First-principles data

With HSE06 on r2SCAN+rVV10 geometries, we obtain for 2H-MoSe₂:Zr (P63/mmc, [Zr] = 6.7×10²⁰ cm⁻³, 4.17% of Mo sites) (ordered uncharged dopants in a bulk layered crystal, r2SCAN+rVV10-optimized lattice of the undoped material, spin-orbit effects ignored) (remark: not checked against measurements; its carriers are neither clearly free nor bound; the valence band edge is ill-defined) a change in energy with doping of the lowest level arising from valence band edge splitting of -0.508 eV, a spectral weight carried by the lowest component of the split valence band maximum of 18 %, an energy of the second-lowest VBM-derived level in the doped crystal relative to the undoped VBM of 0.227 eV and a VBM spectral weight (second split component from the bottom) of 80 %.
With TASK on r2SCAN geometries, we obtain for Zn₂SnO₄ (P₄₁₂₂), with 12.5% of Sn replaced by Mo (1.5 × 10^21 cm^-3) (neutral dopants arranged periodically, fixed undoped r2SCAN cell, without spin-orbit interaction) (remark: not checked against measurements) a shift due to doping of the lowest-energy majority-spin level arising from the splitting of the valence band maximum (VBM) of -0.138 eV, a spectral weight, lowest split VBM level (majority spin) of 14 %, a doping-induced energy shift of the second-lowest VBM sublevel, majority spin of 0.011 eV and a spectral weight of the next-to-lowest majority-spin level formed by the splitting of the top of the valence band of 76 %.